{"compound": "AlAs", "space_group": "#216", "system": "Cu_Al at the As core of the 90° Shockley partial dislocation, Burgers vector 1/6⟨112⟩, line along ⟨110⟩, glide plane (111), core structure: glide set, with the double-period reconstruction, one defect per 16.1 Å of line", "method": "r²SCAN", "distance between copper and its closest atom in the bulk, charge -1 [Å]": 2.40, "Löwdin atomic charge on Cu in the bulk (q = -1) [e]": 0.82, "Hirshfeld magnetic moment of Cu in the bulk in charge state -1 [μ_B]": 0.30}